DFT results

At the HSE06 ΔSCF on r²SCAN geometries level, a Zn atom (neighbours O at 2.00, 2.05, 2.12, 2.19 and 2.33 Å; H at 1.67 Å; nearest metal Ga at 2.82 Å; 1.67 Å from the defect) at interstitial H (charge -1; as H on metal; nearest metals Zn at 1.7 Å, Ga at 1.8 Å, Zn at 2.2 Å, Ga at 2.9 Å and Ga at 3.1 Å) in low-density a-InGaZnO4 model with ρ = 5.53 g·cm⁻³ (remark: not checked against measurements; a learned potential made the glass; usually not the lowest form at this charge; without the cell's charged background, about 0.2 eV higher per unit of positive charge) shows a Zn 2p core-level shift (CLS) from the mean Zn binding energy in the pristine film of -0.56 eV.